First-principles data

| compound | case | theory | remark | C 1s binding energy (referenced to the vacuum level of the adsorbate-free surface, calibrated to one measured line) [eV] |
|---|---|---|---|---|
| hydroxylated (001) face of monoclinic-phase HfO2 bearing 7.6 bridging OH groups per square nanometer | C atom (in C9H21O3Ti; bonded to 3 H and C; one of 6 alike) of the adsorbed product of the step O-H* + Ti(OiPr)4 → O-Ti(OiPr)3* + iPrOH, surface concentration Γ = 0.95 nm⁻² | HSE06 ΔSCF on r2SCAN+rVV10 geometries | its lab check passed, but had no case like this; the product may have lower forms | 289.82 |
| F-terminated amorphous SiO2 (4.1 F nm⁻²) | C atom (bonded to 3 H and C; one of 6 alike) of intact adsorbed Mo(NtBu)2(NMe2)2, surface concentration Γ = 0.69 nm⁻² | r2SCAN ΔSCF on r2SCAN+rVV10 geometries | its lab check passed, but had no case like this; one small patch, and a learned potential made the glass; the surface is metastable, as it has a lower form | 290.64 |